DFT results

1. triclinic C18H4Cl4As4S4 (No. 2): HLE16 (remark: doubtful) hole mass (harmonic mean over directions) 2.819 m_e
2. C6H8O4 (P1), at 1 GPa: r2SCAN+D3(BJ) hole mass (harmonic mean over directions) 4.316 m_e
3. triclinic Sc2Si4O11 (No. 2), uniaxially strained by -1.6% along [100]: rev-vdW-DF2 (remark: doubtful) hole mass (harmonic mean over directions) 5.896 m_e
4. trigonal yttrium lutetium indium oxide YLuIn2O6 (No. 164): HLE16 hole mass (harmonic mean over directions) 1.455 m_e
5. monoclinic Pb4AtI7 (No. 8): rVV10 hole mass (harmonic mean over directions) 0.583 m_e
6. monoclinic Ga2Al2NP3 (No. 8): PBEsol (remark: doubtful: the gap is so narrow that the bands may be inverted) hole mass (harmonic mean over directions) 0.265 m_e
7. monoclinic benzene (C6H6) (P21/c), +3% biaxial strain in the (001) plane, other dimensions held: HSE06+D3 (remark: doubtful) hole mass (harmonic mean over directions) 2.898 m_e
8. orthorhombic barium titanium oxide BaTi2O5 (No. 62), ε_biax = +1.5% in the (100) plane: r2SCAN hole mass (harmonic mean over directions) 3.089 m_e, energy relative to the unstrained cell 3.621 meV/atom, mean in-plane stress, positive in tension 2.995 GPa
9. triclinic C14H12Br4 (No. 2): r2SCAN+D3(BJ)-ATM (remark: doubtful) hole mass (harmonic mean over directions) 1.986 m_e
10. orthopyroxene MgGeO3: rev-vdW-DF2 hole mass (harmonic mean over directions) 6.149 m_e
11. monoclinic C4H7I2NS2 (No. 9), at 10 GPa: r2SCAN+D3(BJ) hole mass (harmonic mean over directions) 1.524 m_e
12. trigonal CaBeSbH (No. 156): WC hole mass (harmonic mean over directions) 0.527 m_e
13. titanite-type CaGe2O5 (C2/c), -2.4% biaxial strain in the (100) plane: PBEsol hole mass (harmonic mean over directions) 2.479 m_e, energy relative to the unstrained cell 14.35 meV/atom, mean in-plane stress, positive in tension -8.308 GPa
14. orthorhombic Mg2GaSbN4 (No. 26): vdW-DF2 hole mass (harmonic mean over directions) 1.465 m_e
15. triclinic Mg4Cd4Te3SSe4 (No. 1): r2SCAN hole mass (harmonic mean over directions) 0.526 m_e
16. trigonal LaYSn2Sb2O12 (No. 157): PBEsol hole mass (harmonic mean over directions) 2.959 m_e
17. NiAs-type MgTe (P63/mmc): r2SCAN hole mass (harmonic mean over directions) 0.347 m_e
18. cubic IrSbTe (No. 198), (111) biaxial strain, ε∥ = +2%, ε⊥ = 0: PBEsol hole mass (harmonic mean over directions) 0.278 m_e, energy relative to the unstrained cell 16.75 meV/atom, mean in-plane stress, positive in tension 5.863 GPa
19. trigonal RaMnTeO6 (No. 149), at 6 GPa: AK13 hole mass (harmonic mean over directions) 2.667 m_e, largest spin moment on one atom 2.902 μB
20. C14H12F12I2N2 (P-1): optB88-vdW (remark: doubtful) hole mass (harmonic mean over directions) 5.954 m_e
21. monoclinic Al7P6Sb (No. 8), uniaxially strained by +1.5% along [010]: PBEsol hole mass (harmonic mean over directions) 0.361 m_e, energy relative to the unstrained cell 1.660 meV/atom, uniaxial stress, positive in tension 1.672 GPa
22. tetragonal Ag2MgSiO4 (No. 82), at 4 GPa: r2SCAN (remark: doubtful) hole mass (harmonic mean over directions) 2.423 m_e
23. tetragonal In4AlP3As2 (No. 119): r2SCAN hole mass (harmonic mean over directions) 0.173 m_e, shear modulus (Hill average) 35.32 GPa, Young's modulus (Hill average) 90.24 GPa, elastic constant C11 122.8 GPa, elastic constant C12 28.46 GPa
24. triclinic C6H12O6Re2S2 (No. 2), at 2 GPa: HSE06 (remark: doubtful) hole mass (harmonic mean over directions) 3.221 m_e